DFT results

We ran PET-OMat-S (machine-learned potential) on Li₂ScTiRh₄ (space group No. 166) and found that its softest optical mode frequency at q = 0 (negative if unstable) is 99.38 cm⁻¹. When wurtzite boron monophosphide (+1.5% uniaxial strain along [11-20]) is calculated with MACE-MPA-0 (machine-learned potential), the softest optical mode frequency at q = 0 (negative if unstable) is 193.1 cm⁻¹. When t-hafnium dioxide (+2.25% biaxial strain in the (001) plane) is calculated with DFT (LDA), the softest optical mode frequency at q = 0 (negative if unstable) is 42.18 cm⁻¹ and the average electronic part of the relative permittivity is 5.192. In experiments on unstrained HfO2 (phase not stated), the electronic permittivity is 4 (refractive index squared). When C15 CaPd₂ (space group No. 227) is calculated with MACE-MPA-0 (machine-learned potential), the softest optical mode frequency at q = 0 (negative if unstable) is 66.76 cm⁻¹. When Zn2AsBr (space group P3m1) is calculated with DFT (LDA), the softest optical mode frequency at q = 0 (negative if unstable) is 32.18 cm⁻¹. We ran GFN1-xTB (tight binding) on GeSi₂ (space group No. 44) and found that its softest optical mode frequency at q = 0 (negative if unstable) is 86.34 cm⁻¹. When stishovite (SiO2) (space group P42/mnm) is calculated with DFT (LDA), the softest optical mode frequency at q = 0 (negative if unstable) is 216.4 cm⁻¹ and the average electronic part of the relative permittivity is 3.421. Measurements on SiO2 (amorphous) find an electronic permittivity of 2.25. When TiW (space group No. 65) (+3% uniaxial strain along [010]) is calculated with DFT-PBEsol, the softest optical mode frequency at q = 0 (negative if unstable) is 152.9 cm⁻¹. When tantalum(V) oxide (Ta₂O₅) (space group No. 65) (-1.6% biaxial strain in the (001) plane) is calculated with DFT-PBEsol, the softest optical mode frequency at q = 0 (negative if unstable) is -85.94 cm⁻¹. When CSiO4 (space group P21) is calculated with MACE-MPA-0 (machine-learned potential), the softest optical mode frequency at q = 0 (negative if unstable) is 31.58 cm⁻¹. When disilicon hexabromide (SiBr₃) (space group No. 12) is calculated with SevenNet-l3i5+D3(BJ) (machine-learned potential), the softest optical mode frequency at q = 0 (negative if unstable) is 20.48 cm⁻¹. When ordered Ta₀.₅Nb₀.₅P (space group No. 44) (+1.6% biaxial strain in the (001) plane, other dimensions held) is calculated with SevenNet-l3i5 (machine-learned potential), the softest optical mode frequency at q = 0 (negative if unstable) is 123.8 cm⁻¹. When Sr3Hf3Al2C2 (space group P-4m2) is calculated with PET-OMat-S (machine-learned potential), the softest optical mode frequency at q = 0 (negative if unstable) is -286.2 cm⁻¹. When cobalt(II,III) sulfide (Co₃S₄) (space group No. 227) is calculated with DFT-r2SCAN, the softest optical mode frequency at q = 0 (negative if unstable) is 152.6 cm⁻¹. We ran DFT-PBE on TlAlPAs (space group No. 31) and found that its softest optical mode frequency at q = 0 (negative if unstable) is 21.63 cm⁻¹. We ran PET-OMat-S (machine-learned potential) on HfWO₅ (space group No. 25) and found that its softest optical mode frequency at q = 0 (negative if unstable) is 19.18 cm⁻¹.